Relaxed structures from a DFT study of S substituting for Al at the coincidence interface of Al-terminated θ-CuAl2(001) with Ta-terminated WC-type TaN(0001)

They can include metastable forms and reference structures, such as a clean host or a free molecule. Learned potentials proposed many of the starting structures, and made any amorphous part.

A periodic cell (Al61Cu31N45STa60), relaxed in r2SCAN with the first 48 atoms held:
198
Lattice="6.0007 6.0007 0 -12.0015 6.0007 0 -0.9272 -0.064 23.9931" pbc="T T T"
Cu -1.676 2.666 0.045
Cu 0.016 4.354 0.049
Al -8.408 5.082 0.227
Al -3.831 6.52 0.214
Al -1 6.489 0.239
Al 1.745 6.916 0.224
Al -7.107 9.763 0.186
Al -3.812 3.678 0.258
Al -6.543 7.135 0.324
Al -4.467 9.224 0.326
Al 0.644 2.031 0.43
Al 2.367 4.183 0.426
Al 4.484 6.301 0.42
Al -0.233 8.9 1.346
N -9.531 5.256 20.32
N -7.523 7.259 20.347
N -5.535 9.249 20.348
N -1.137 2.862 20.418
N -3.934 3.651 20.368
N -6.737 4.447 20.389
N 0.883 4.844 20.41
N -1.928 5.659 20.368
N -12.331 6.046 20.366
N -4.745 6.469 20.356
N 2.879 6.842 20.411
N 0.071 7.654 20.395
N -10.321 8.055 20.365
N -2.721 8.462 20.39
N -8.333 10.058 20.376
Ta -4.314 2.047 21.843
Ta -5.137 4.861 21.806
Ta -7.973 5.676 21.791
Ta -0.339 6.023 21.839
Ta -10.721 6.429 21.774
Ta -3.154 6.846 21.805
Ta -8.712 8.436 21.81
Ta -3.969 9.682 21.793
Ta -6.727 10.421 21.815
Ta -1.525 1.22 21.89
Ta 0.488 3.234 21.888
Ta -2.366 4.076 21.852
Ta 2.478 5.23 21.939
Ta -5.948 7.657 21.87
Ta -1.124 8.832 21.93
Cu -6.841 4.748 23.86
Cu -3.059 8.53 23.858
Cu -11.805 5.641 23.961
Cu -9.945 7.494 23.956
Cu -2.855 2.023 1.96
Cu -5.365 5.375 2.048
Cu 0.595 5.536 2.001
Cu -8.25 8.477 1.97
Cu -5.78 10.913 1.966
Cu -2.64 8.133 2.104
Al -1.371 4.015 2.457
Al -9.698 6.378 2.549
Al -0.572 1.211 3.012
Al 1.452 3.25 3.024
Al -4.588 3.234 3.32
Al -7.737 4.413 3.266
Al -3.294 6.054 3.309
Al -6.481 7.311 3.294
Al 2.481 6.188 3.379
Al -0.54 7.302 3.421
Al -4.544 9.248 3.353
Al -7.663 10.366 3.352
Cu -2.515 2.313 4.313
Cu -8.61 8.172 4.323
Cu -5.491 11.336 4.349
Cu 0.378 5.201 4.378
Cu -5.567 5.281 4.404
Cu -2.57 8.263 4.504
Al -3.506 4.322 5.477
Al 2.46 4.292 5.525
Al 4.437 6.296 5.527
Al -6.542 9.312 5.529
Al -6.545 3.237 5.578
Al -0.503 3.216 5.583
Al -7.665 6.129 5.592
Al -10.604 7.31 5.589
Al 1.358 7.291 5.607
Al -4.617 7.352 5.571
Al -1.64 6.213 5.721
Al -3.544 10.268 5.804
Cu -2.596 2.352 6.698
Cu -8.521 8.262 6.73
Cu -5.49 5.285 6.777
Cu 0.406 5.26 6.798
Cu -5.577 11.325 6.843
Cu -2.527 8.239 6.983
Al -4.919 2.896 7.85
Al 4.078 4.697 7.809
Al -0.516 1.482 7.926
Al 1.545 3.373 8.017
Al -2.97 4.835 8.024
Cu -6.087 9.079 8.008
Al -7.467 4.194 8.076
Al -9.733 6.453 8.245
Al -6.909 6.814 8.188
Al 2.047 6.372 8.252
Al -0.907 6.808 8.349
Al -4.271 7.298 8.385
Cu -0.708 4.091 8.672
Cu -3.814 9.84 8.669
Cu -2.626 2.404 9.004
Cu -5.256 5.008 9.118
Cu -8.437 8.494 9.102
Cu -5.857 11.284 9.23
Al 0.831 4.869 10.733
Al -10.278 8.093 10.745
Al -5.431 9.095 10.667
Al -1.171 2.952 10.84
Al -3.917 3.633 10.811
Al 3.612 4.146 10.817
Al -9.468 5.164 10.79
Al -1.87 5.642 10.781
Al 2.724 6.934 10.824
Al 0.026 7.631 10.823
Al -2.697 8.408 10.779
Al -6.784 4.429 10.87
Al -4.692 6.467 10.917
Al -7.503 7.189 10.884
S -12.31 6.018 11.323
Ta -1.533 1.246 13.101
Ta -4.351 2.065 13.116
Ta 0.49 3.245 13.084
Ta -2.339 4.058 13.116
Ta -5.127 4.848 13.147
Ta 2.466 5.252 13.095
Ta -7.922 5.64 13.101
Ta -0.32 6.035 13.122
Ta -10.693 6.441 13.105
Ta -3.105 6.838 13.119
Ta -5.919 7.652 13.094
Ta -8.713 8.443 13.124
Ta -1.127 8.838 13.12
Ta -3.916 9.625 13.118
Ta -6.717 10.42 13.124
N -1.132 2.856 14.568
N -3.936 3.653 14.595
N -6.736 4.45 14.589
N 0.872 4.849 14.577
N -9.53 5.248 14.575
N -1.927 5.657 14.592
N -12.331 6.054 14.563
N -4.729 6.456 14.588
N 2.862 6.857 14.575
N -7.526 7.251 14.578
N 0.061 7.653 14.591
N -10.331 8.057 14.573
N -2.727 8.448 14.587
N -5.53 9.252 14.583
N -8.336 10.061 14.576
Ta -1.53 1.252 16.02
Ta -4.328 2.047 16.032
Ta 0.472 3.25 16.02
Ta -2.326 4.048 16.029
Ta -5.127 4.848 16.03
Ta 2.472 5.252 16.025
Ta -7.928 5.649 16.018
Ta -0.326 6.048 16.032
Ta -10.73 6.452 16.013
Ta -3.126 6.848 16.028
Ta -5.927 7.649 16.02
Ta -8.728 8.452 16.018
Ta -1.126 8.847 16.032
Ta -3.927 9.648 16.016
Ta -6.73 10.453 16.019
N -1.13 2.851 17.486
N -3.929 3.649 17.485
N -6.731 4.448 17.48
N 0.872 4.85 17.489
N -9.532 5.253 17.462
N -1.927 5.651 17.485
N -12.337 6.057 17.468
N -4.731 6.454 17.477
N 2.871 6.851 17.489
N -7.53 7.254 17.468
N 0.071 7.651 17.49
N -10.335 8.058 17.47
N -2.726 8.452 17.48
N -5.532 9.254 17.468
N -8.335 10.058 17.475
Ta -4.328 2.046 18.946
Ta -2.327 4.049 18.941
Ta -5.129 4.848 18.93
Ta -7.927 5.649 18.914
Ta -0.324 6.05 18.946
Ta -10.731 6.454 18.909
Ta -3.126 6.851 18.93
Ta -5.928 7.652 18.922
Ta -8.729 8.454 18.921
Ta -3.926 9.65 18.914
Ta -6.73 10.453 18.922
Ta -1.529 1.252 18.951
Ta 0.471 3.251 18.95
Ta 2.473 5.251 18.954
Ta -1.126 8.849 18.952

A periodic cell (Al61Cu31N45STa60), relaxed in r2SCAN with the first 48 atoms held:
198
Lattice="6.0007 6.0007 0 -12.0015 6.0007 0 -0.9272 -0.064 23.9931" pbc="T T T"
Cu -1.676 2.666 0.045
Cu 0.016 4.354 0.049
Al -8.408 5.082 0.227
Al -3.831 6.52 0.214
Al -1 6.489 0.239
Al 1.745 6.916 0.224
Al -7.107 9.763 0.186
Al -3.812 3.678 0.258
Al -6.543 7.135 0.324
Al -4.467 9.224 0.326
Al 0.644 2.031 0.43
Al 2.367 4.183 0.426
Al 4.484 6.301 0.42
Al -0.233 8.9 1.346
N -9.531 5.256 20.32
N -7.523 7.259 20.347
N -5.535 9.249 20.348
N -1.137 2.862 20.418
N -3.934 3.651 20.368
N -6.737 4.447 20.389
N 0.883 4.844 20.41
N -1.928 5.659 20.368
N -12.331 6.046 20.366
N -4.745 6.469 20.356
N 2.879 6.842 20.411
N 0.071 7.654 20.395
N -10.321 8.055 20.365
N -2.721 8.462 20.39
N -8.333 10.058 20.376
Ta -4.314 2.047 21.843
Ta -5.137 4.861 21.806
Ta -7.973 5.676 21.791
Ta -0.339 6.023 21.839
Ta -10.721 6.429 21.774
Ta -3.154 6.846 21.805
Ta -8.712 8.436 21.81
Ta -3.969 9.682 21.793
Ta -6.727 10.421 21.815
Ta -1.525 1.22 21.89
Ta 0.488 3.234 21.888
Ta -2.366 4.076 21.852
Ta 2.478 5.23 21.939
Ta -5.948 7.657 21.87
Ta -1.124 8.832 21.93
Cu -6.841 4.748 23.86
Cu -3.059 8.53 23.858
Cu -11.805 5.641 23.961
Cu -9.945 7.494 23.956
Cu -8.178 8.443 1.938
Cu -5.721 10.859 1.931
Cu -2.819 2.014 1.958
Cu -5.287 5.325 2.046
Cu 0.654 5.499 2.004
Cu -2.547 8.063 2.109
Al -1.306 3.993 2.443
Al -9.62 6.359 2.531
Al -0.509 1.198 2.971
Al 1.526 3.222 3.039
Al -4.518 3.211 3.323
Al -7.657 4.402 3.275
Al -3.224 6.032 3.332
Al -6.361 7.288 3.251
Al -4.417 9.22 3.309
Al -7.638 10.387 3.255
Al 2.534 6.191 3.373
Al -0.456 7.261 3.42
Cu -5.382 11.336 4.236
Cu -2.397 2.309 4.304
Cu -8.471 8.159 4.261
Cu 0.474 5.184 4.395
Cu -5.455 5.277 4.416
Cu -2.469 8.217 4.523
Al -6.417 9.315 5.35
Al -3.372 4.295 5.471
Al 2.578 4.272 5.514
Al 4.544 6.286 5.497
Al -10.454 7.309 5.457
Al -6.391 3.2 5.554
Al -0.338 3.181 5.619
Al -7.544 6.094 5.595
Al 1.49 7.255 5.618
Al -4.545 7.375 5.644
Al -1.501 6.163 5.742
Al -3.444 10.198 5.789
Cu -8.339 8.259 6.634
Cu -5.433 11.355 6.64
Cu -2.423 2.322 6.699
Cu -5.306 5.219 6.777
Cu 0.578 5.204 6.848
Cu -2.328 8.206 6.978
Cu -5.634 8.993 7.659
Al -7.585 10.578 7.778
Al -4.871 2.792 7.896
Al -0.368 1.34 8.028
Al 1.766 3.288 8.011
Al -7.311 4.239 7.986
Al -2.824 4.698 8.042
Al -9.379 6.336 7.996
Al 2.413 6.294 8.088
Al -6.627 6.832 8.168
Al -0.783 6.651 8.395
Al -3.94 7.158 8.459
Cu -0.518 3.873 8.681
Cu -3.52 9.656 8.742
Cu -2.602 2.37 8.992
Cu -8.122 8.489 8.977
Cu -5.378 11.232 8.987
Cu -5.162 4.97 9.142
Al 0.77 4.914 10.732
Al -5.623 9.289 10.679
Al -3.91 3.608 10.816
Al 3.609 4.047 10.792
Al -6.827 4.413 10.827
Al -9.572 5.165 10.781
Al -1.935 5.671 10.804
Al 2.773 6.892 10.821
Al -7.497 7.177 10.848
Al -0.002 7.652 10.836
Al -2.764 8.44 10.842
Al -0.47 0.085 10.868
Al -1.217 2.92 10.867
Al -4.765 6.529 10.922
S 1.623 2.04 11.361
Ta -1.562 1.247 13.131
Ta -4.357 2.048 13.111
Ta 0.438 3.259 13.135
Ta -2.357 4.072 13.118
Ta -5.143 4.845 13.139
Ta 2.451 5.252 13.101
Ta -7.947 5.639 13.092
Ta -0.35 6.043 13.133
Ta -10.758 6.42 13.14
Ta -3.139 6.849 13.131
Ta -5.946 7.663 13.1
Ta -8.743 8.445 13.144
Ta -1.145 8.841 13.121
Ta -3.959 9.639 13.119
Ta -6.749 10.429 13.103
N -1.159 2.856 14.593
N -3.954 3.654 14.59
N -6.751 4.452 14.583
N 0.857 4.858 14.59
N -9.547 5.249 14.579
N -1.947 5.661 14.601
N -12.362 6.053 14.586
N -4.751 6.457 14.589
N 2.841 6.855 14.59
N -7.547 7.248 14.578
N 0.046 7.657 14.593
N -10.36 8.056 14.583
N -2.747 8.457 14.589
N -5.558 9.258 14.586
N -8.36 10.06 14.583
Ta -1.547 1.252 16.035
Ta -4.345 2.05 16.034
Ta 0.454 3.253 16.036
Ta -2.343 4.051 16.036
Ta -5.143 4.85 16.027
Ta 2.455 5.252 16.033
Ta -7.943 5.649 16.015
Ta -0.341 6.051 16.038
Ta -10.748 6.451 16.024
Ta -3.142 6.852 16.031
Ta -5.944 7.651 16.02
Ta -8.745 8.452 16.025
Ta -1.141 8.851 16.032
Ta -3.943 9.65 16.019
Ta -6.748 10.453 16.023
N -1.143 2.853 17.495
N -3.941 3.651 17.487
N -6.742 4.45 17.479
N 0.861 4.853 17.497
N -9.541 5.253 17.465
N -1.939 5.654 17.489
N -12.349 6.056 17.477
N -4.742 6.455 17.478
N 2.858 6.852 17.495
N -7.542 7.254 17.469
N 0.06 7.654 17.492
N -10.346 8.059 17.476
N -2.737 8.454 17.481
N -5.543 9.254 17.47
N -8.347 10.058 17.48
Ta -4.334 2.047 18.948
Ta -2.333 4.05 18.944
Ta -5.135 4.849 18.93
Ta -7.932 5.649 18.914
Ta -0.33 6.051 18.948
Ta -10.737 6.454 18.913
Ta -3.132 6.853 18.931
Ta -5.934 7.652 18.923
Ta -8.734 8.454 18.924
Ta -3.931 9.65 18.915
Ta -6.736 10.452 18.925
Ta -1.535 1.252 18.956
Ta 0.465 3.252 18.956
Ta 2.467 5.251 18.958
Ta -1.132 8.851 18.953

A periodic cell (Al61Cu31N45STa60), relaxed in r2SCAN with the first 48 atoms held:
198
Lattice="6.0007 6.0007 0 -12.0015 6.0007 0 -0.9272 -0.064 23.9931" pbc="T T T"
Cu -1.676 2.666 0.045
Cu 0.016 4.354 0.049
Al -8.408 5.082 0.227
Al -3.831 6.52 0.214
Al -1 6.489 0.239
Al 1.745 6.916 0.224
Al -7.107 9.763 0.186
Al -3.812 3.678 0.258
Al -6.543 7.135 0.324
Al -4.467 9.224 0.326
Al 0.644 2.031 0.43
Al 2.367 4.183 0.426
Al 4.484 6.301 0.42
Al -0.233 8.9 1.346
N -9.531 5.256 20.32
N -7.523 7.259 20.347
N -5.535 9.249 20.348
N -1.137 2.862 20.418
N -3.934 3.651 20.368
N -6.737 4.447 20.389
N 0.883 4.844 20.41
N -1.928 5.659 20.368
N -12.331 6.046 20.366
N -4.745 6.469 20.356
N 2.879 6.842 20.411
N 0.071 7.654 20.395
N -10.321 8.055 20.365
N -2.721 8.462 20.39
N -8.333 10.058 20.376
Ta -4.314 2.047 21.843
Ta -5.137 4.861 21.806
Ta -7.973 5.676 21.791
Ta -0.339 6.023 21.839
Ta -10.721 6.429 21.774
Ta -3.154 6.846 21.805
Ta -8.712 8.436 21.81
Ta -3.969 9.682 21.793
Ta -6.727 10.421 21.815
Ta -1.525 1.22 21.89
Ta 0.488 3.234 21.888
Ta -2.366 4.076 21.852
Ta 2.478 5.23 21.939
Ta -5.948 7.657 21.87
Ta -1.124 8.832 21.93
Cu -6.841 4.748 23.86
Cu -3.059 8.53 23.858
Cu -11.805 5.641 23.961
Cu -9.945 7.494 23.956
Cu -8.207 8.421 1.936
Cu -5.758 10.874 1.947
Cu -2.829 1.999 1.97
Cu -5.302 5.292 2.047
Cu 0.615 5.503 2
Cu -2.605 8.021 2.097
Al -1.329 3.963 2.44
Al -9.676 6.31 2.544
Al -0.561 1.159 2.996
Al 1.457 3.191 2.985
Al -6.491 7.197 3.249
Al -7.707 10.357 3.246
Al -4.569 3.151 3.347
Al -7.747 4.323 3.268
Al -3.242 5.921 3.323
Al -4.52 9.176 3.293
Al 2.466 6.176 3.378
Al -0.524 7.231 3.423
Cu -8.627 8.082 4.244
Cu -2.483 2.259 4.34
Cu -5.499 11.251 4.306
Cu 0.386 5.118 4.39
Cu -5.558 5.176 4.399
Cu -2.567 8.139 4.511
Al 2.465 4.139 5.444
Al -4.666 7.257 5.355
Al -6.613 9.228 5.375
Al 4.434 6.185 5.504
Al -10.592 7.2 5.527
Al -3.502 4.221 5.581
Al -7.64 6.031 5.567
Al 1.376 7.195 5.633
Al -0.547 9.121 5.58
Al -0.476 3.137 5.671
Al -1.583 6.082 5.781
Al -3.507 10.178 5.754
Cu -2.539 2.192 6.727
Cu -8.467 8.087 6.676
Cu -5.594 11.158 6.748
Cu -5.557 5.1 6.796
Cu 0.531 5.124 6.843
Cu -2.495 8.113 7.01
Al 3.967 4.47 7.71
S -4.608 7.277 7.678
Al -4.868 2.826 7.813
Cu -6.189 8.896 7.816
Al 1.478 3.012 7.856
Al -0.621 1.165 8.099
Al -9.764 6.241 8.111
Al -7.438 3.913 8.221
Al -2.963 4.837 8.181
Al 2.138 6.324 8.276
Al -6.976 6.589 8.275
Al -0.768 6.659 8.38
Cu -0.697 3.826 8.556
Cu -3.841 9.779 8.72
Cu -2.678 2.392 9.02
Cu -8.525 8.337 9.081
Cu -6.015 10.931 9.105
Cu -5.304 4.806 9.18
Al 3.743 4.158 10.741
Al 1.712 2.111 10.794
Al -3.901 3.637 10.835
Al 0.817 4.888 10.758
Al -9.627 5.28 10.817
Al -1.919 5.695 10.777
Al 0.022 7.671 10.823
Al -2.745 8.487 10.812
Al -5.459 9.21 10.804
Al -0.352 0.28 10.94
Al -1.167 2.925 10.852
Al -6.854 4.451 10.911
Al -4.701 6.467 10.859
Al 2.795 6.918 10.868
Al -7.45 7.189 10.884
Ta -1.54 1.275 13.142
Ta -4.352 2.057 13.118
Ta 0.485 3.262 13.1
Ta -2.334 4.073 13.111
Ta -5.131 4.85 13.143
Ta 2.48 5.259 13.091
Ta -7.93 5.662 13.106
Ta -0.328 6.049 13.118
Ta -10.699 6.475 13.113
Ta -3.119 6.856 13.123
Ta -5.917 7.663 13.115
Ta -8.703 8.474 13.12
Ta -1.14 8.846 13.126
Ta -3.917 9.662 13.145
Ta -6.701 10.467 13.104
N -1.132 2.875 14.588
N -3.937 3.662 14.59
N -6.74 4.462 14.591
N 0.874 4.862 14.576
N -9.533 5.275 14.589
N -1.934 5.67 14.592
N -12.331 6.075 14.578
N -4.732 6.465 14.588
N 2.859 6.866 14.59
N -7.527 7.268 14.582
N 0.058 7.66 14.594
N -10.324 8.082 14.58
N -2.734 8.459 14.595
N -5.531 9.271 14.585
N -8.328 10.078 14.576
Ta -1.529 1.263 16.033
Ta -4.331 2.056 16.034
Ta 0.473 3.264 16.027
Ta -2.329 4.058 16.031
Ta -5.129 4.856 16.028
Ta 2.472 5.262 16.027
Ta -7.927 5.661 16.021
Ta -0.328 6.057 16.032
Ta -10.729 6.468 16.019
Ta -3.128 6.857 16.03
Ta -5.928 7.662 16.022
Ta -8.726 8.466 16.019
Ta -1.129 8.857 16.035
Ta -3.928 9.662 16.023
Ta -6.728 10.467 16.018
N -1.131 2.861 17.491
N -3.931 3.656 17.486
N -6.732 4.455 17.481
N 0.872 4.859 17.492
N -9.532 5.262 17.466
N -1.928 5.658 17.486
N -12.336 6.065 17.475
N -4.733 6.46 17.478
N 2.87 6.859 17.493
N -7.53 7.263 17.47
N 0.069 7.657 17.491
N -10.333 8.068 17.474
N -2.727 8.459 17.482
N -5.532 9.262 17.47
N -8.334 10.067 17.477
Ta -4.329 2.05 18.947
Ta -2.327 4.053 18.942
Ta -5.13 4.852 18.931
Ta -7.927 5.653 18.915
Ta -0.325 6.054 18.946
Ta -10.731 6.458 18.912
Ta -3.126 6.855 18.931
Ta -5.928 7.655 18.923
Ta -8.729 8.458 18.922
Ta -3.926 9.654 18.916
Ta -6.731 10.457 18.923
Ta -1.529 1.256 18.954
Ta 0.471 3.256 18.953
Ta 2.473 5.255 18.955
Ta -1.127 8.853 18.953

A slab (Al61Cu31N45STa60), relaxed in r2SCAN with the first 48 atoms held:
198
Lattice="6.0007 6.0007 0 -12.0015 6.0007 0 0 0 35.52" pbc="T T F"
N 1.68 2.054 13.746
N -9.531 5.256 13.701
N -1.928 5.659 13.749
N 5.671 6.046 13.747
N -4.745 6.469 13.737
N -7.523 7.259 13.728
N -5.535 9.249 13.729
N -1.137 2.862 13.8
N -3.934 3.651 13.75
N 3.668 4.057 13.757
N -6.737 4.447 13.77
N 0.883 4.844 13.791
N 2.879 6.842 13.792
N 0.071 7.654 13.776
N -2.721 8.462 13.771
Ta -2.366 4.076 15.233
Ta -5.137 4.861 15.187
Ta -7.973 5.676 15.172
Ta -0.339 6.023 15.22
Ta -10.721 6.429 15.155
Ta -3.154 6.846 15.186
Ta 1.687 8.048 15.224
Ta -8.712 8.436 15.191
Ta -3.969 9.682 15.174
Ta -6.727 10.421 15.196
Ta -1.525 1.22 15.271
Ta 0.488 3.234 15.269
Ta 2.478 5.23 15.32
Ta -5.948 7.657 15.251
Ta -1.124 8.832 15.311
Cu -6.841 4.748 17.242
Cu -3.059 8.53 17.239
Cu -9.945 7.494 17.337
Cu -5.804 11.642 17.342
Cu -2.603 2.602 17.419
Cu -0.912 4.29 17.423
Al -4.739 3.614 17.632
Al -9.335 5.018 17.601
Al -1.927 6.425 17.613
Al -4.758 6.456 17.589
Al 0.818 6.852 17.598
Al -8.035 9.699 17.561
Al -7.471 7.071 17.698
Al -5.394 9.16 17.7
Al -0.283 1.967 17.804
Al 1.44 4.119 17.8
Al 3.557 6.237 17.795
Al -1.16 8.836 18.72
Ta -1.534 1.256 6.513
Ta 0.467 3.257 6.513
Ta -2.331 4.054 6.514
Ta -5.13 4.853 6.506
Ta 2.467 5.257 6.514
Ta -7.932 5.655 6.5
Ta -0.33 6.055 6.515
Ta -10.735 6.457 6.503
Ta -3.13 6.854 6.506
Ta -5.932 7.655 6.5
Ta 1.67 8.055 6.515
Ta -8.734 8.458 6.503
Ta -1.129 8.854 6.508
Ta -3.931 9.655 6.5
Ta -6.734 10.458 6.504
N 1.665 2.059 7.98
N -1.133 2.856 7.989
N -3.932 3.654 7.987
N 3.666 4.058 7.981
N -6.732 4.454 7.979
N 0.868 4.856 7.99
N -9.534 5.257 7.973
N -1.931 5.655 7.987
N 5.665 6.058 7.98
N -4.731 6.455 7.978
N 2.868 6.856 7.99
N -7.534 7.257 7.973
N 0.069 7.655 7.988
N -2.731 8.455 7.979
N -5.534 9.258 7.973
Ta -1.528 1.251 9.416
Ta 0.472 3.252 9.415
Ta -2.326 4.049 9.414
Ta -5.126 4.849 9.405
Ta 2.473 5.251 9.417
Ta -7.927 5.65 9.395
Ta -0.325 6.05 9.416
Ta -10.729 6.452 9.398
Ta -3.125 6.85 9.405
Ta -5.927 7.65 9.397
Ta 1.674 8.05 9.416
Ta -8.729 8.452 9.401
Ta -1.125 8.849 9.409
Ta -3.926 9.65 9.396
Ta -6.729 10.452 9.401
N -9.531 5.253 10.846
N 1.668 2.058 10.859
N -1.13 2.853 10.879
N -3.93 3.651 10.87
N 3.667 4.057 10.863
N -6.73 4.449 10.861
N 0.871 4.853 10.88
N -1.928 5.653 10.87
N 5.666 6.056 10.86
N -4.731 6.454 10.858
N 2.871 6.853 10.88
N -7.53 7.255 10.851
N 0.071 7.653 10.875
N -2.726 8.453 10.861
N -5.531 9.254 10.851
Ta -1.529 1.252 12.337
Ta 0.471 3.251 12.336
Ta -2.327 4.05 12.325
Ta -5.129 4.849 12.31
Ta 2.473 5.251 12.34
Ta -7.926 5.648 12.295
Ta -0.324 6.051 12.329
Ta -10.73 6.453 12.293
Ta -3.126 6.852 12.31
Ta -5.928 7.651 12.303
Ta 1.673 8.048 12.329
Ta -8.728 8.453 12.305
Ta -1.126 8.85 12.333
Ta -3.925 9.65 12.295
Ta -6.73 10.452 12.305
Cu -3.786 1.977 19.339
Cu -9.157 8.391 19.325
Cu -6.74 10.855 19.302
Cu -0.33 5.446 19.366
Cu -6.336 5.274 19.452
Cu -3.557 8.021 19.459
Al -2.298 3.953 19.842
Al -10.629 6.3 19.884
Al -1.515 1.162 20.37
Al 0.519 3.177 20.407
Al -8.675 4.354 20.615
Al -5.467 9.18 20.629
Al -5.531 3.151 20.718
Al 3.37 4.307 20.67
Al -4.252 5.967 20.672
Al 1.527 6.125 20.728
Al -7.389 7.217 20.663
Al -1.469 7.213 20.753
Cu -6.431 11.249 21.627
Cu -3.467 2.211 21.701
Cu -0.56 5.134 21.747
Cu -9.512 8.092 21.654
Cu -6.511 5.191 21.831
Cu -3.509 8.196 21.838
Al 0.437 1.267 22.792
Al -7.475 9.173 22.817
Al -1.466 3.144 22.93
Al 1.503 4.182 22.892
Al -4.402 4.255 22.852
Al 3.443 6.153 22.862
Al -8.581 6.071 22.981
Al -2.558 6.148 22.981
Al 0.424 7.17 22.997
Al -5.555 7.258 22.998
Al -1.475 9.129 22.965
Al -4.514 10.188 23.068
Cu -6.546 11.275 24.043
Cu -3.546 2.238 24.075
Cu -9.5 8.154 24.085
Cu -6.352 5.135 24.236
Cu -0.553 5.175 24.251
Cu -3.545 8.194 24.296
Cu -6.081 8.996 24.88
Al -1.516 1.193 25.221
Al 0.552 3.117 25.193
Al 3.512 4.172 25.214
Al -8.47 4.263 25.231
Al -10.514 6.185 25.164
Al 1.552 5.971 25.305
Al -7.604 7.064 25.378
Al -0.179 8.448 25.434
Al -4.261 4.388 25.53
Cu -1.931 3.604 25.586
Al -2.245 6.472 25.611
Al -4.956 7.042 25.967
Cu -3.745 2.035 26.4
Cu -4.44 9.645 26.573
Cu -6.409 11.328 26.567
Cu -6.44 5.033 26.666
Cu -9.453 7.982 26.747
Al -0.634 4.869 27.218
Al -7.079 9.149 27.328
Al 0.018 1.916 27.547
Al 1.952 4.179 27.517
Al 3.696 6.293 27.702
Al -10.315 5.799 27.848
Al -3.468 5.528 27.95
Al -2.305 9.904 27.921
Al -5.245 3.349 28.008
Al -1.417 7.415 28.016
Al -7.755 6.536 28.071
Al 1.114 6.68 28.058
Al -2.408 3.027 28.194
Al -4.32 7.955 28.412
S -6.573 8.1 29.318
